crystal & symmetry & case & method & remark & result \\
\hline
Li2MnO6Te & C2 & neutral H at an interstitial site, 30-atom cell & DFT-PBEsol & doubtful: the moment doesn't fit the electron count, so bands are partly filled on this k-mesh & net magnetic moment of the simulation cell (spin only) 9.828 μB; largest on-site spin moment 3.161 μB \\
zircon (ZrSiO4) & - & substitutional Lu on the Zr site, 1 in 8 & DFT-r2SCAN & doubtful: the moment doesn't fit the electron count, so bands are partly filled on this k-mesh & net magnetic moment of the simulation cell (spin only) 0.717 μB; largest on-site spin moment 0.036 μB \\
Zn2SiO4 & I-42d & Fe substituting for Zn, 1 in 12 & r2SCAN+rVV10 & - & net magnetic moment of the simulation cell (spin only) 4 μB; largest on-site spin moment 3.419 μB \\
Cd3SeTe2 & P6_3mc & substitutional Sb on the Te site (site 2 of 2), 1 in 12 & DFT-r2SCAN & doubtful: the moment doesn't fit the electron count, so bands are partly filled on this k-mesh & net magnetic moment of the simulation cell (spin only) 0.539 μB; largest on-site spin moment 0.137 μB \\
Bi2GeO5 & Cm & substitutional As on the O site (site 3 of 4), 1 in 20 & DFT-r2SCAN & - & net magnetic moment of the simulation cell (spin only) 1 μB; largest on-site spin moment 0.357 μB \\
Sc6ReO12 & R-3 & neutral O vacancy (3-fold site), 38-atom cell & r2SCAN+D3(BJ)-ATM & - & net magnetic moment of the simulation cell (spin only) 4 μB; largest on-site spin moment 1.067 μB \\
CaGeO3 perovskite & Pnma & Cu substituting for Ca, 1 in 8 & DFT-PBEsol & - & net magnetic moment of the simulation cell (spin only) 1 μB; largest on-site spin moment 0.584 μB \\
beta-magnesium molybdate & C2/m & substitutional Ga on the Mg site (site 2 of 2), 25% Ga & DFT (LDA) & doubtful: the moment doesn't fit the electron count, so bands are partly filled on this k-mesh & net magnetic moment of the simulation cell (spin only) 0.752 μB; largest on-site spin moment 0.198 μB \\
magnesium orthosilicate & P-3m1 & substitutional As on the Si site, 1 in 6 & AM05 & - & net magnetic moment of the simulation cell (spin only) 0.999 μB; largest on-site spin moment 0.254 μB \\
K2CuPbN6O12 & Fmmm & neutral Pb-on-K antisite, 44-atom cell & DFT-r2SCAN & - & net magnetic moment of the simulation cell (spin only) 0.999 μB; largest on-site spin moment 0.538 μB \\
ScNiF5 & C2/c & neutral He interstitial, 28-atom cell & r2SCAN+rVV10 & not the ground state & net magnetic moment of the simulation cell (spin only) 8 μB; largest on-site spin moment 1.763 μB \\
BiSe2Ti & P-6m2 & neutral antisite Ti on the Bi sublattice, 36-atom cell & DFT-PBEsol & doubtful & net magnetic moment of the simulation cell (spin only) 4.097 μB \\
juangodoyite C2CuNa2O6 & P2_1/c & substitutional Li on the Na site, 1 in 8 & r2SCAN+rVV10 & - & net magnetic moment of the simulation cell (spin only) 4 μB; largest on-site spin moment 0.669 μB \\
Na2PdSe2 & Cmc2_1 & substitutional Cl on the Se site (site 2 of 2), 12.5% Cl & DFT-PBEsol & doubtful & net magnetic moment of the simulation cell (spin only) 0.333 μB; largest on-site spin moment 0.075 μB \\
orthorhombic perovskite strontium stannate & Pnma & substitutional Ag on the Sr site, 1 in 8 & WC & - & net magnetic moment of the simulation cell (spin only) 1 μB; largest on-site spin moment 0.339 μB \\
Cd5STe5Zn & P3m1 & neutral Cd-site vacancy (site 4 of 5), 36-atom cell & DFT-HSE06 & doubtful & net magnetic moment of the simulation cell (spin only) 0.000 μB \\
Br6KNaPb2 & R3 & substitutional Al on the Pb site (site 1 of 2), 1 in 6 & DFT-PBEsol & doubtful: the moment doesn't fit the electron count, so bands are partly filled on this k-mesh & net magnetic moment of the simulation cell (spin only) 0.778 μB; largest on-site spin moment 0.231 μB \\
kesterite-type copper zinc germanium sulfide & - & substitutional Ir on the Ge site, 1 in 4 & DFT-HSE06 & doubtful & net magnetic moment of the simulation cell (spin only) 1 μB; largest on-site spin moment 0.642 μB \\
CCrN4Ti4 & R3m & substitutional Hf on the Ti site (site 2 of 4), 1 in 16 & DFT-HSE06 & - & net magnetic moment of the simulation cell (spin only) 10.94 μB; largest on-site spin moment 2.551 μB \\
CsAlCl4 & Pnma & S substituting for Cl (site 1 of 3), 1 in 32 & PBEsol+D3(BJ) & - & net magnetic moment of the simulation cell (spin only) 1 μB; largest on-site spin moment 0.788 μB \\
CsNa2SbSe4 & I-42m & substitutional As on the Se site, 1 in 16 & PBEsol+SOC & - & net magnetic moment of the simulation cell (spin only) 0.959 μB; largest on-site spin moment 0.335 μB; highest atom-resolved orbital moment mL in absolute value 0.003 μB \\
CdHg2SeTe2 & I-4m2 & V substituting for Cd, 1 in 5 & DFT-PBEsol & doubtful: the moment doesn't fit the electron count, so bands are partly filled on this k-mesh & net magnetic moment of the simulation cell (spin only) 2.75 μB; largest on-site spin moment 2.211 μB \\
Br2N3S2V & P-1 & neutral S-site vacancy (site 1 of 2), 32-atom cell & DFT (LDA) & doubtful: the moment doesn't fit the electron count, so bands are partly filled on this k-mesh & net magnetic moment of the simulation cell (spin only) 1.472 μB; largest on-site spin moment 0.979 μB \\
YSc4In3N8 & P2/m & neutral In vacancy (site 2 of 2), 32-atom cell & DFT-r2SCAN & doubtful: the moment doesn't fit the electron count, so bands are partly filled on this k-mesh & net magnetic moment of the simulation cell (spin only) 2.202 μB; largest on-site spin moment 0.323 μB \\
Bi2Sb2SeTe5 & C2/m & substitutional Mn on the Bi site, 1 in 6 & PBEsol+SOC & - & net magnetic moment of the simulation cell (spin only) 4.047 μB; largest on-site spin moment 3.939 μB; highest atom-resolved orbital moment mL in absolute value 0.044 μB \\
copper germanate & - & substitutional Li on the Cu site in a sheet, 1 in 6 & DFT-PBEsol & - & net magnetic moment of the simulation cell (spin only) 4 μB; largest on-site spin moment 0.570 μB \\
CdI2-type silicon disulfide & - & substitutional Nb on the Si site, 1 in 9 & PBEsol+SOC & doubtful: the moment doesn't fit the electron count, so bands are partly filled on this k-mesh & net magnetic moment of the simulation cell (spin only) 0.772 μB; largest on-site spin moment 0.358 μB; highest atom-resolved orbital moment mL in absolute value 0.019 μB \\
Co7Si & Fm-3m & Sb substituting for Si, 1 in 4 & DFT-r2SCAN & doubtful & net magnetic moment of the simulation cell (spin only) 47.05 μB \\
C4HgN4Se4Zn & P1 & neutral N self-interstitial, 28-atom cell & DFT (LDA) & - & net magnetic moment of the simulation cell (spin only) 1 μB; largest on-site spin moment 0.481 μB \\
Cr4MgMnSe8 & F-43m & neutral Mg self-interstitial, 28-atom cell & DFT-r2SCAN & - & net magnetic moment of the simulation cell (spin only) 36 μB; largest on-site spin moment 4.287 μB \\
Al5AsP3Sb & R3m & substitutional Ge on the As site, 1 in 4 & mBJ & doubtful: the moment doesn't fit the electron count, so bands are partly filled on this k-mesh & net magnetic moment of the simulation cell (spin only) 0.554 μB; largest on-site spin moment 0.050 μB \\
InN4ScY2 & C2/m & neutral Y-site vacancy (site 2 of 2), 32-atom cell & DFT-r2SCAN & - & net magnetic moment of the simulation cell (spin only) 3 μB; largest on-site spin moment 0.493 μB \\